At the DFT-r2SCAN level, Sr₂Ag₂SeSF₂ (P4mm) shows a second-order elastic constant C11 of 116 GPa, a second-order elastic constant C12 of 35.7 GPa, a second-order elastic constant C13 of 45.6 GPa, a second-order elastic constant C33 of 77.9 GPa, a second-order elastic constant C44 of 33.0 GPa and a second-order elastic constant C66 of 27.9 GPa. At the r2SCAN+rVV10 and r2SCAN level, Ba₂InGaS₅ (Cmc2₁) shows a second-order elastic constant C44 of 19.3 GPa, a second-order elastic constant C55 of 35.7 GPa and a second-order elastic constant C66 of 29.8 GPa. At the r2SCAN+rVV10 and r2SCAN level, AgCdInS₃ (Cm) shows a second-order elastic constant C11 of 92.4 GPa, a second-order elastic constant C12 of 45.9 GPa, a second-order elastic constant C13 of 52.9 GPa, a second-order elastic constant C22 of 85.5 GPa, a second-order elastic constant C23 of 52.2 GPa and a second-order elastic constant C33 of 79.6 GPa. At the r2SCAN+rVV10 and r2SCAN level, POF (P2₁) shows a second-order elastic constant C44 of 23.2 GPa, a second-order elastic constant C55 of 6.1 GPa, a second-order elastic constant C66 of 7.4 GPa, a second-order elastic constant C15 of -3.2 GPa, a second-order elastic constant C25 of 2.0 GPa and a second-order elastic constant C35 of 2.5 GPa.